r²SCAN + T-matrix gives interstitial Cu in monoclinic HfO2 (P21/c) (charge +1) (remark: not checked against measurements; the defect's scattering is probably a little low; a charged defect's resonance can depend on the cell's size; the host's anharmonic force constants fit less well than usual) a minimum resonant phonon-scattering frequency, sharp or broad, from the phase shifts δ(ω) of 1.5 THz.
PBEsol (partly with r²SCAN force constants) + T-matrix gives Ag on Si's site in 3C-SiC (F-43m) (neutral, 3 unpaired electrons) (remark: not checked against measurements; leaves out scattering by the defect's spin or reorientation; from a small supercell, whose images affect the defect strongly) a minimum resonant phonon-scattering frequency, sharp or broad, from the phase shifts δ(ω) of 3.7 THz.
HSE06 (partly with r²SCAN force constants) + T-matrix gives a P-on-N substitution (PN) in beta-silicon nitride (P6$_{3}$/m) (site N 6h, charge 0, relaxed off-site P) (remark: not checked against measurements; this method makes the pure crystal's conductivity far too high) a minimum resonant phonon-scattering frequency, sharp or broad, from the phase shifts δ(ω) of 4.9 THz.
r²SCAN + T-matrix predicts that C on Si's site in diamond cubic Si (Fd-3m) (neutral) (remark: not checked against measurements) has a minimum resonant phonon-scattering frequency, sharp or broad, from the phase shifts δ(ω) of 7.1 THz.